## ordered In0.125Al0.875N [Cm, No. 8], n-type carriers
HSE06+SOC results
S (900 K, doping 1e+18 cm⁻³): -481 μV K⁻¹
S (900 K, doping 1e+19 cm⁻³): -286 μV K⁻¹
S (900 K, doping 1e+20 cm⁻³): -116 μV K⁻¹

## HoBi2O4Cl [P4/mmm, No. 123], p-type transport
hybrid DFT (HSE06) results
S (900 K, doping 1e+18 cm⁻³): 731 μV K⁻¹
S (900 K, doping 1e+19 cm⁻³): 533 μV K⁻¹
S (900 K, doping 1e+20 cm⁻³): 338 μV K⁻¹
S (900 K, doping 1e+21 cm⁻³): 163 μV K⁻¹

## Li2CeN2 [P-3m1], electrons
r²SCAN+SOC results
remark: The undoped crystal's own electrons and holes change the coefficient by 10 μV/K or more up to 10¹⁹ per cm³ at 900 K, and the second set's often at heavier doping and lower temperature too. Those values hang on the gap, and on giving electrons and holes the same relaxation time. r2SCAN usually makes a gap too narrow. HSE06 gives these bands a gap of 2.68 eV; The electrons are so heavy that they may hop rather than move in bands, which the calculation assumes
S (900 K, doping 1e+18 cm⁻³): -23 μV K⁻¹
S (900 K, doping 1e+19 cm⁻³): -681 μV K⁻¹
S (900 K, doping 1e+20 cm⁻³): -500 μV K⁻¹
S (900 K, doping 1e+21 cm⁻³): -301 μV K⁻¹

## OsSi2 [C2/m, No. 12], n-type carriers
r²SCAN+SOC results
remark: The undoped crystal's own electrons and holes change the coefficient by 10 μV/K or more up to 10²⁰ per cm³ at 300 K, up to 10²⁰ at 600 K and up to 10²¹ at 900 K, and the second set's often at heavier doping and lower temperature too. Those values, of which some even have their sign reversed, hang on the overlap, and on giving electrons and holes the same relaxation time. HSE06 gives these bands a gap of 0.24 eV
S (900 K, doping 1e+18 cm⁻³): 39 μV K⁻¹
S (900 K, doping 1e+19 cm⁻³): 37 μV K⁻¹
S (900 K, doping 1e+20 cm⁻³): 24 μV K⁻¹
S (900 K, doping 1e+21 cm⁻³): -70 μV K⁻¹

## half-Heusler TaCoSn, n-type carriers
HSE06+SOC results
S (900 K, doping 1e+18 cm⁻³): -713 μV K⁻¹
S (900 K, doping 1e+19 cm⁻³): -519 μV K⁻¹
S (900 K, doping 1e+20 cm⁻³): -324 μV K⁻¹
S (900 K, doping 1e+21 cm⁻³): -148 μV K⁻¹

## Y11Nb3O24 [P1, No. 1], n-type carriers
HSE06+SOC results
remark: The electrons are so heavy that they may hop rather than move in bands, which the calculation assumes
S (900 K, doping 1e+18 cm⁻³): -758 μV K⁻¹
S (900 K, doping 1e+19 cm⁻³): -559 μV K⁻¹
S (900 K, doping 1e+20 cm⁻³): -360 μV K⁻¹
S (900 K, doping 1e+21 cm⁻³): -158 μV K⁻¹

## NaSCN [Pnma, No. 62], n-type carriers
r²SCAN+SOC results
S (900 K, doping 1e+18 cm⁻³): -795 μV K⁻¹
S (900 K, doping 1e+19 cm⁻³): -597 μV K⁻¹
S (900 K, doping 1e+20 cm⁻³): -399 μV K⁻¹
S (900 K, doping 1e+21 cm⁻³): -206 μV K⁻¹

## ordered Mg0.5Zn0.5Se [Pna21, No. 33], n-type carriers
r²SCAN+SOC results
S (900 K, doping 1e+18 cm⁻³): -421 μV K⁻¹
S (900 K, doping 1e+19 cm⁻³): -230 μV K⁻¹
S (900 K, doping 1e+20 cm⁻³): -82 μV K⁻¹

## Lu2Ge2O7 [C2/m, No. 12], p-type transport
r²SCAN+SOC results
remark: The holes are so heavy that they may hop rather than move in bands, which the calculation assumes
S (900 K, doping 1e+18 cm⁻³): 857 μV K⁻¹
S (900 K, doping 1e+19 cm⁻³): 658 μV K⁻¹
S (900 K, doping 1e+20 cm⁻³): 460 μV K⁻¹
S (900 K, doping 1e+21 cm⁻³): 263 μV K⁻¹

## half-Heusler NbIrGe, n-type carriers
HSE06+SOC results
S (900 K, doping 1e+18 cm⁻³): -579 μV K⁻¹
S (900 K, doping 1e+19 cm⁻³): -385 μV K⁻¹
S (900 K, doping 1e+20 cm⁻³): -200 μV K⁻¹
S (900 K, doping 1e+21 cm⁻³): -91 μV K⁻¹

## ZrSnTe4 [Cmc21, No. 36], n-type carriers
HSE06+SOC results
S (900 K, doping 1e+18 cm⁻³): -18 μV K⁻¹
S (900 K, doping 1e+19 cm⁻³): -323 μV K⁻¹
S (900 K, doping 1e+20 cm⁻³): -246 μV K⁻¹
S (900 K, doping 1e+21 cm⁻³): -88 μV K⁻¹

## MgAsS3 [C2/m, No. 12], n-type carriers
HSE06+SOC results
S (900 K, doping 1e+18 cm⁻³): -712 μV K⁻¹
S (900 K, doping 1e+19 cm⁻³): -514 μV K⁻¹
S (900 K, doping 1e+20 cm⁻³): -318 μV K⁻¹
S (900 K, doping 1e+21 cm⁻³): -140 μV K⁻¹